Relaxed structures from a DFT study of interstitial O near the interface of amorphous HfO2 on amorphous InGa3Zn2O8

They can include metastable forms and reference structures, such as a clean host or a free molecule. Learned potentials proposed many of the starting structures, and made any amorphous part.

A periodic cell (Ga60Hf80In20O321Zn40, charge -2), relaxed in HSE06:
521
Lattice="11 11 0 -11 11 0 0 0 25.96" pbc="T T T"
O -4.676 8.381 0.043
O 6.228 8.424 0.042
Ga 0.866 15.878 0.141
Ga 0.86 4.838 0.206
O 0.624 1.315 0.382
O 0.63 12.34 0.378
Ga 1.793 9.318 0.563
Ga -9.178 9.351 0.566
O -6.661 10.974 0.657
O 4.245 10.985 0.672
O 4.541 16.723 0.723
O 4.481 5.756 0.761
O 0.618 7.934 0.779
O -7.538 8.443 0.882
O 3.439 8.456 0.936
O -0.715 16.868 0.926
O 0.444 19.138 0.859
O -0.751 5.819 0.989
Zn -6.245 12.882 0.968
Zn 4.752 12.886 0.968
In -1.276 2.401 1.081
In -1.263 13.46 1.09
O 7.717 9.925 1.342
O -3.303 9.994 1.345
O 1.827 16.52 1.637
O 1.815 5.472 1.713
O -3.803 5.832 1.714
Zn 7.283 11.819 1.713
Zn -3.73 11.883 1.718
O -3.832 16.856 1.714
Zn -3.907 7.935 1.795
Zn 7.056 7.961 1.789
In -1.204 20.771 1.826
In -1.242 9.849 1.864
O 0.999 10.336 1.933
O -9.925 10.37 1.961
Ga -6.476 9.771 2.082
Ga 4.48 9.761 2.09
Ga -9.597 12.281 2.126
Ga 1.386 12.284 2.124
O 6.203 13.593 2.149
Zn -5.327 15.591 2.06
Zn 5.702 15.556 2.076
O -7.845 13.011 2.183
O 3.136 13.024 2.174
O -4.805 13.637 2.154
Ga 0.515 17.777 2.248
Ga 0.494 6.746 2.283
O -1.949 7.808 2.343
O 0.587 2.997 2.405
O 0.581 14.023 2.393
In 3.488 17.754 2.396
O -2.002 18.75 2.375
Ga -2.098 5.559 2.532
In 3.44 6.761 2.464
O 9.357 11.827 2.464
O -1.651 11.895 2.491
O -2.087 14.758 2.548
Ga -2.109 16.65 2.538
O -2.105 3.678 2.556
Zn 2.621 3.824 2.708
Zn 2.597 14.844 2.678
O -5.774 8.069 2.854
O 5.2 8.07 2.88
O 5.761 11.032 2.982
O -5.22 11.063 3
O 1.75 18.846 3.106
O 1.684 7.842 3.171
O 4.216 4.906 3.386
O 4.214 15.903 3.355
O -7.626 10.152 3.479
O 3.316 10.168 3.463
O -0.396 16.804 3.54
O -0.415 5.76 3.573
Zn 7.54 13.839 3.625
Zn -3.464 13.934 3.596
Ga -9.451 9.646 3.722
Ga 1.486 9.657 3.727
Zn -6.939 12.008 3.703
Zn 4.035 12.01 3.685
Ga 0.164 4.039 3.892
Ga 0.142 15.071 3.876
O -0.722 9.657 4.006
O -0.717 20.623 3.973
O -9.818 11.738 4.09
O 1.161 11.752 4.064
O -2.824 6.048 4.278
O -2.801 17.037 4.327
In -1.963 7.953 4.485
Ga -4.252 10.644 4.477
Ga 6.738 10.642 4.466
In -0.92 11.812 4.511
In 10.092 11.768 4.493
In -1.963 18.955 4.509
O 1.891 4.244 4.585
O 1.881 15.267 4.551
Ga -5.577 7.869 4.703
Ga 5.436 7.871 4.719
O -3.918 8.876 4.685
O 7.084 8.88 4.697
O 3.462 6.896 4.886
O 8.023 11.954 4.931
O 3.471 17.891 4.878
O -0.76 2.937 5.036
O -2.971 11.944 4.963
O -0.763 13.974 5.042
O -4.381 14.567 5.111
O 6.598 14.564 5.089
Ga 3.444 16.048 5.138
Ga 3.447 5.051 5.161
O 3.685 12.95 5.271
O -7.304 12.961 5.278
Ga -3.785 5.191 5.541
O 1.605 9.321 5.584
Ga -3.78 16.195 5.582
O 1.604 20.27 5.568
O -5.102 6.436 5.71
O 5.899 6.441 5.733
O -5.133 11.235 5.981
O 5.87 11.242 5.969
In -9.094 12.271 6.01
In 1.9 12.255 6.009
Ga 2.749 8.039 6.11
Ga 2.754 19.005 6.125
Zn -5.929 13.912 6.173
Zn 5.064 13.9 6.17
O -6.438 8.688 6.326
O 4.561 8.701 6.331
O -1.273 7.895 6.439
O -1.275 18.897 6.461
O -0.195 0.319 6.554
O -0.195 11.34 6.558
Zn -0.004 9.33 6.668
Zn 0.015 20.315 6.678
Ga -0.574 3.393 6.798
O 4.077 4.542 6.829
Ga -3.551 12.098 6.766
Ga 7.456 12.104 6.76
Ga -0.557 14.403 6.811
O 4.056 15.524 6.814
Ga -6.274 10.37 7.097
Ga 4.734 10.389 7.102
O 1.036 2.643 7.309
O -0.464 5.141 7.271
O -3.047 5.177 7.252
O 1.053 13.645 7.312
O -0.464 16.145 7.305
O -3.054 16.185 7.3
Zn -5.345 7.236 7.403
Zn 5.648 7.248 7.424
O -7.985 11.005 7.365
O 3.022 11.017 7.378
O -1.919 2.314 7.576
Ga -1.879 6.606 7.607
O -4.669 13.324 7.575
O -1.907 13.333 7.596
O 6.32 13.314 7.572
Ga -1.881 17.616 7.632
O 2.034 7.444 7.688
O 2.032 18.422 7.703
O -2.691 10.764 7.792
O 8.309 10.762 7.78
O -3.59 7.639 8.207
O 7.4 7.654 8.222
Ga -1.083 11.646 8.203
Ga 9.925 11.63 8.202
Zn 0.913 5.909 8.251
Zn 0.913 16.9 8.298
O -5.219 10.366 8.585
O 5.779 10.4 8.591
In -3.32 3.612 8.681
O 0.396 9.825 8.651
In -3.313 14.609 8.718
Ga 4.199 15.678 8.745
O 0.398 20.806 8.651
Ga 4.201 4.691 8.761
Ga -3.548 9.401 8.839
Ga 7.44 9.422 8.842
O -6.467 6.671 8.866
O 4.536 6.683 8.901
Ga -8.814 10.356 8.886
Ga 2.191 10.359 8.89
Zn 1.739 2.667 9.018
Zn 1.773 13.679 9.024
O -7.249 13.899 9.111
O 3.766 13.885 9.147
O -0.798 6.9 9.196
Zn -5.503 12.532 9.154
Zn 5.493 12.543 9.195
O -0.81 17.898 9.223
Ga 2.835 7.413 9.42
Ga 2.848 18.398 9.435
O -7.555 9.188 9.545
O -5.004 15.652 9.532
O 5.993 15.652 9.498
O 2.356 5.487 9.559
O 3.447 9.196 9.564
O 2.37 16.467 9.597
O -9.058 11.798 9.946
Ga -0.283 8.701 10.002
O 1.944 11.794 9.964
O -1.096 11.996 10.034
O 9.942 11.987 10.033
Ga -0.281 19.708 10.02
O -2.058 9.322 10.112
O 8.936 9.343 10.11
O -3.83 13.066 10.121
O 7.182 13.081 10.119
In -4.666 6.626 10.161
In 6.329 6.64 10.188
O -2.152 4.189 10.402
O -4.578 8.815 10.456
O 6.415 8.836 10.465
O -2.19 15.172 10.503
O 1.337 7.849 10.579
Ga -6.13 9.893 10.616
O 1.344 18.837 10.59
Ga -1.433 5.861 10.672
Ga 4.857 9.881 10.673
O -6.191 11.708 10.698
Ga -1.462 16.872 10.696
O 1.158 3.171 10.774
O 4.818 11.697 10.759
O 1.107 14.167 10.758
Ga -2.692 11.93 11.007
Ga 8.341 11.963 10.996
O -2.846 6.861 11.146
Zn 0.488 11.466 11.143
In -7.648 13.08 11.124
Zn -10.467 11.471 11.183
In 3.319 13.002 11.191
O -2.853 17.889 11.162
Ga 1.859 4.869 11.376
Ga 1.834 15.824 11.412
O 3.546 4.102 11.647
Zn 7.372 14.517 11.629
O -0.009 5.326 11.679
Ga -3.058 8.807 11.666
Ga 7.941 8.845 11.66
Zn -3.768 14.448 11.677
O 3.512 15.008 11.709
O -0.041 16.33 11.691
O -5.919 6.634 11.817
O 0.085 9.617 11.828
O 0.081 20.605 11.82
O 5.218 6.616 11.929
In -0.704 14.142 12.064
In -0.578 3.096 12.152
O -3.324 10.679 12.184
O 7.662 10.733 12.18
O -6.48 9.39 12.33
O 4.511 9.335 12.373
Ga 1.145 8.065 12.474
O -2.601 13.067 12.513
O 8.497 13.103 12.486
Ga 4.741 16.03 12.518
Ga 1.147 19.039 12.483
Ga 4.777 5.019 12.585
O 2.107 6.357 12.792
O -8.051 12.067 12.838
O 0.032 12.293 12.841
O 2.077 17.305 12.808
O 0.167 1.254 12.931
O 2.851 11.966 12.919
O 6.23 15.084 12.983
Zn -5.333 8.043 13.1
O -4.948 14.819 13.083
Zn 5.729 8.056 13.208
O -3.421 8.223 13.344
O 1.282 3.733 13.386
O -0.4 7.43 13.369
O 7.628 8.296 13.35
O 1.221 14.718 13.357
O -0.392 18.432 13.407
Zn -7.568 10.276 13.524
Zn -0.61 10.423 13.463
Zn 10.376 10.414 13.452
Zn 3.477 10.226 13.624
O -1.299 4.248 13.783
O -1.379 15.235 13.776
Hf 0.268 5.547 13.862
Hf 0.19 16.524 13.875
O 2.111 8.651 14.028
O 2.174 19.63 13.989
Hf -3.575 11.814 14.092
Hf 7.431 11.812 14.09
Hf 1.625 12.963 14.12
Hf 1.859 2.007 14.184
O 4.255 16.213 14.343
O 4.287 5.309 14.369
Zn -2.035 7.5 14.488
Zn -2.037 18.577 14.541
Hf 3.184 6.969 14.69
O -2.08 10.699 14.714
O 8.879 10.685 14.716
O 5.775 13.033 14.739
Hf 3.133 17.903 14.696
O -6.077 7.826 14.867
O -5.244 12.846 14.948
O 4.914 7.989 14.965
O 0.479 10.73 15.072
Hf 5.68 15.013 15.07
O 0.304 21.483 15.13
O -4.823 10.451 15.176
Hf -5.654 14.793 15.217
O 1.663 5.753 15.347
O 6.124 10.623 15.287
O -7.997 10.97 15.293
O -2.483 13.138 15.328
O 8.58 13.14 15.306
O 1.605 16.66 15.343
O -7.777 13.912 15.447
O 3.273 10.64 15.505
O 3.109 13.524 15.478
O -3.717 5.048 15.593
O -0.915 5.969 15.588
O -1.005 16.962 15.598
O -3.933 15.897 15.652
O 0.705 1.925 15.843
Hf -1.889 4.12 15.775
O 0.526 13.096 15.807
Hf -2.066 15.159 15.756
O -2.943 7.874 16.128
Hf 9.997 11.798 16.1
Hf -1.049 11.864 16.107
Hf 4.614 11.994 16.117
O -3.059 18.926 16.137
Hf -9.387 9.467 16.16
Hf 1.571 9.46 16.16
Hf -4.816 8.679 16.284
Hf -6.275 11.536 16.282
Hf 6.145 8.845 16.451
O 2.726 7.707 16.601
O 2.671 18.657 16.571
O -0.001 8.132 16.742
O -0.026 19.108 16.766
O -0.018 4.069 16.933
O -0.059 15.111 17.011
Hf 0.661 6.224 17.058
O 5.414 14.914 17.057
Hf 0.667 17.212 17.072
Hf 1.919 3.036 17.17
O -6.415 9.666 17.187
Hf 1.843 14.021 17.152
O -5.661 14.891 17.222
O -5.496 7.107 17.491
O -1.045 10.393 17.506
O 9.881 10.388 17.545
O 5.469 7.142 17.563
O 5.934 12.167 17.635
O -2.525 4.262 17.688
O -2.571 15.28 17.72
Hf -4.138 5.561 17.839
Hf -1.931 8.506 17.792
O -9.112 10.404 17.793
O -5.038 11.971 17.817
O -7.505 12.781 17.837
Hf -1.901 19.454 17.767
O -1.407 1.844 17.86
O -3.709 9.522 17.936
O 4.875 9.681 17.926
O 2.078 10.174 17.876
O -1.451 12.848 17.884
O 3.493 12.87 17.875
Hf -4.23 16.521 17.872
O 2.152 4.874 18.017
O 7.395 9.594 17.986
O 2.16 15.854 18.006
Hf 3.683 8.03 18.455
Hf -7.194 8.066 18.508
O 1.066 12.866 18.607
O 1.054 2.06 18.702
O -2.775 6.82 18.693
O -2.804 17.799 18.701
Hf 5.268 13.809 18.83
Hf -0.867 3.636 18.861
O -0.246 5.744 18.864
Hf -5.724 13.666 18.896
Hf -0.918 14.657 18.872
O -0.245 16.777 18.901
O 1.672 7.511 18.999
O 1.712 18.544 18.999
Hf 6.334 10.884 19.233
Hf -0.96 11.426 19.258
Hf 9.929 11.429 19.277
Hf 2.636 11.525 19.31
Hf -4.623 10.686 19.439
Hf -8.474 11.582 19.354
O 6.087 15.716 19.446
O -0.845 8.402 19.554
O -4.857 15.636 19.552
O -0.887 19.421 19.558
O 3.85 6.402 19.683
O -5.784 8.96 19.698
O 3.841 17.377 19.671
O 6.895 13.066 19.807
Hf 1.76 5.633 19.934
O -4.088 13.017 19.919
Hf 1.785 16.653 19.923
O -8.086 9.589 20.031
O -6.456 11.875 20.049
O 4.594 11.919 19.994
O 3.217 9.397 20.099
O -2.593 10.637 20.088
O 0.758 10.799 20.143
O -2.148 4.515 20.199
O 8.263 10.798 20.156
O -10.383 10.874 20.197
O 0.724 14.93 20.342
O -2.113 15.515 20.28
O 0.643 3.984 20.428
Hf -1.538 6.481 20.428
Hf -1.548 17.509 20.443
O -1.24 2.118 20.468
Hf 0.962 8.785 20.532
O -1.131 13.068 20.456
O -6.842 14.399 20.452
O 4.192 14.425 20.456
Hf 0.966 19.817 20.5
O 6.079 9.71 20.95
O 2.362 12.6 21.149
Hf 4.714 5.286 21.218
O -8.721 12.665 21.198
Hf 7.654 14.247 21.249
Hf 4.753 16.319 21.208
O 0.409 6.796 21.265
O -2.909 7.711 21.33
Hf -3.446 14.313 21.267
O 0.418 17.818 21.267
O -2.969 18.683 21.342
O -4.655 10.125 21.51
Hf 0.562 13.3 21.51
Hf 0.471 2.323 21.553
Hf -6.552 9.112 21.648
O 2.642 5.598 21.756
Hf 8.037 9.622 21.834
O 2.666 16.593 21.756
Hf 4.324 9.025 21.885
Hf -2.766 9.639 21.946
O -4.343 4.876 21.984
O -5.657 7.186 22.008
O 5.251 7.17 22.041
O -0.593 9.521 21.986
Hf -6.843 12.979 22.025
Hf 4.215 13.003 22.007
O -0.81 20.483 21.953
O -4.401 15.931 22.056
O 2.345 19.43 22.102
O 2.26 8.427 22.181
O -1.85 5.678 22.423
O -6.942 10.949 22.497
O 4.203 10.951 22.538
O 6.228 13.118 22.499
O -1.886 16.733 22.499
O -4.838 13.21 22.556
Hf -3.722 6.656 22.914
O -2.337 13.82 22.914
O -6.817 14.98 22.918
O 4.246 14.964 22.913
O -2.318 2.833 22.958
Hf -3.791 17.689 22.964
Hf 1.671 17.811 23.049
Hf 1.602 6.742 23.086
O 0.46 14.468 23.125
O 0.449 3.472 23.177
O 0.473 11.949 23.24
O 0.391 0.937 23.264
O 7.133 8.726 23.505
O 8.604 10.782 23.502
O -3.522 8.607 23.641
O -2.205 10.768 23.611
Hf -0.4 21.167 23.733
Hf -0.221 10.154 23.822
Hf -1.339 15.354 23.829
Hf -1.384 4.406 23.926
O 0.291 8.16 23.986
O -6.588 8.925 23.969
O 4.231 8.917 24.037
O 3.16 12.703 24.048
O 0.349 19.243 23.964
O -7.821 12.714 24.069
O 3.085 6.351 24.419
Hf -3.915 13.224 24.396
Hf 7.102 13.17 24.388
O 3.121 17.379 24.414
O -5.177 5.963 24.462
O 5.775 5.969 24.508
Hf -7.053 10.817 24.524
O 0.312 16.811 24.483
O 0.313 5.774 24.551
Hf 3.913 10.856 24.564
Hf 1.271 2.177 24.672
O -2.439 6.355 24.712
O -4.884 11.307 24.669
O 6.033 11.301 24.711
Hf 1.268 13.205 24.663
Hf 4.119 4.48 24.79
Hf 4.151 15.499 24.789
O -2.562 17.68 24.758
O -9.013 10.273 24.98
O 1.873 10.256 24.96
O -2.961 14.96 25.03
O -2.974 3.837 25.131
Hf -3.456 9.973 25.195
Hf 7.474 9.952 25.17
Hf -6.321 7.485 25.302
Hf -0.828 7.342 25.428
Hf 4.608 7.45 25.367
O -5.577 14.028 25.422
O 5.412 14 25.399
Hf -0.805 18.366 25.362
O 2.324 3.815 25.506
O -0.327 14.514 25.526
O 2.331 14.844 25.457
O -1.428 20.416 25.484
O -0.335 3.488 25.561
O -1.336 9.398 25.617
Zn -3.808 5.426 25.812
Zn -3.768 16.502 25.807
O 8.184 12.222 25.894
O -2.801 12.34 25.926
